Simulation summary

Calculations on interstitial H near the interface of monoclinic ZrO2(001) on amorphous SiO2 (0.7 Å into the amorphous SiO2 from interface 1, bonded to 1 O at charge +1, bonded to 1 Si at charge -1) with hybrid DFT (HSE06) (remark: one site in one model; its depth differs with its charge; this method missed its lab check) yield an effective Hubbard correlation energy U of the defect at charge 0 of -4.21 eV.